| Compound | Symmetry | Method | Remark | Formation energy [eV per atom] |
|---|---|---|---|---|
| NbInO4 | Cmcm, #63 | DFT-r2SCAN | - | -2.4 |
| K2H2IBr3 | P3m1, #156 | DFT-r2SCAN | - | -1.1 |
| SnNiCdSe4 | I-4, #82 | r2SCAN+rVV10 | not the ground state | -0.4 |
| ordered HgSe0.5S0.25Te0.25 | Pm, #6 | DFT (LDA) | - | -0.2 |
| ordered In0.25Ga0.75Sb | Cm, #8 | DFT-r2SCAN | - | -0.2 |
| ordered Rh2Ga0.5Al0.5Sn | Pmmm, #47 | DFT-PBEsol | - | -0.6 |
| AlIn2Y3 | P4/mmm, #123 | DFT-PBEsol | - | -0.5 |
| KTlCu4Nb2S8 | Pm | SCAN+rVV10 | doubtful: it includes the strain energy of another functional's geometry | -0.9 |
| Al3AgSc3Ge2 | P-62m, #189 | PET-OMAD-S (machine-learned potential) | - | -0.6 |
| Si2CGe | P-4m2 | SG4 | - | 0.2 |
| ordered Hf0.25Zr0.75Pd2 | Immm, #71 | OFR2 | - | -0.8 |
| PbHgSeTe | P3m1 | DFT-HSE06 | - | -0.3 |